Computed values

amorphous InGaZnO4 surface at a coverage of 6.9 OH per nm², O atom (bonded to C, and to Ga of the surface) of intact adsorbed HCOOH, adsorbate coverage of 0.86 per nm² by HSE06 ΔSCF on r2SCAN+rVV10 geometries (remark: its lab check passed, but had no case like this; one small patch, and a learned potential made the glass; the surface is metastable, as it has a lower form) => BE(O 1s) relative to E_vac of the surface prior to adsorption (single-line experimental calibration) 537.39 eV, O 1s relative binding energy (substrate line set to zero) 2.85 eV
hydroxylated α-cristobalite SiO2(101) (single silanols, 4.9 OH/nm²), surface O atom (bonded to Si, and to Hf of the adsorbate; 0.4 Å below the adsorbate-free surface's top heavy atom) beside the adsorbed product of the step O-Hf(NEtMe)2(OH)* + H2O → O-Hf(NEtMe)(OH)2* + HNEtMe (earlier: Hf(NEtMe)4 binds at O-H and loses NEtMe as HNEtMe, then H2O replaces the grafted group's NEtMe with OH, releasing HNEtMe), adsorbate coverage of 0.61 per nm² by r2SCAN ΔSCF on r2SCAN+rVV10 geometries (remark: its lab check passed, but had no case like this; the product may have lower forms) => BE(O 1s) relative to E_vac of the surface prior to adsorption (single-line experimental calibration) 536.93 eV, O 1s relative binding energy (substrate line set to zero) -1.04 eV, initial-state contribution to the substrate-referenced oxygen 1s binding-energy shift -0.45 eV, core-hole screening contribution to the O 1s BE shift relative to the substrate signal -0.59 eV
bare monoclinic-phase HfO2 (-111) substrate, surface O atom (bonded to Hf, and to Hf of the adsorbate; 0.4 Å above the adsorbate-free surface's top heavy atom) beside the adsorbed product of the step HfCl3* → HfCl2* + Cl* (earlier: HfCl4 dissociates at its bond to Cl), adsorbate coverage of 0.76 per nm² by r2SCAN ΔSCF on r2SCAN+rVV10 geometries (remark: its lab check passed, but had no case like this; the product may have lower forms) => BE(O 1s) relative to E_vac of the surface prior to adsorption (single-line experimental calibration) 534.96 eV, O 1s relative binding energy (substrate line set to zero) -0.52 eV, initial-state contribution to the substrate-referenced oxygen 1s binding-energy shift -0.61 eV, core-hole screening contribution to the O 1s BE shift relative to the substrate signal 0.09 eV
amorphous Al2O3 surface at a coverage of 7.2 OH per nm², surface O atom (bonded to 3 Al; accepting an H bond from O; 2.9 Å below the adsorbate-free surface's top heavy atom) beside reacted SiCl2 (turned into Cl2HOSi (with OH from the slab, on Al)), adsorbate coverage of 0.90 per nm² by PBEsol ΔSCF on r2SCAN+rVV10 geometries (remark: its lab check passed, but had no case like this; one small patch, and a learned potential made the glass; the surface is metastable, as it has a lower form; other products may be lower) => BE(O 1s) relative to E_vac of the surface prior to adsorption (single-line experimental calibration) 535.90 eV, O 1s relative binding energy (substrate line set to zero) -0.14 eV
Ir(111) with one fcc-bound O atom per four top-layer Ir atoms (2×2 periodicity), O atom (bonded to C; O-C 1.17 Å) of intact adsorbed CoCp(CO)2, adsorbate coverage of 0.98 per nm² by RPBE ΔSCF on r2SCAN+rVV10 geometries (remark: its lab check passed, but had no case like this; partly dissociated, with a bond stretched by over 18%; at best metastable, as a reacted form is lower; a bond of the surface opens) => O 1s XPS peak position on a Fermi-referenced binding-energy scale calibrated with one measured line 531.04 eV
La2O3(0001) (hexagonal, hydroxylated, 10.0 OH/nm²) by r2SCAN ΔSCF on r2SCAN+rVV10 geometries (remark: its lab check passed, but had no case like this; one of several forms of this termination; the surface is metastable, as it has a lower form; the substrate's O line converged slowly) => O 1s core-level binding energy of an interior atom about 6 Å below the surface (relative to vacuum, calibrated against one experimental peak) 532.08 eV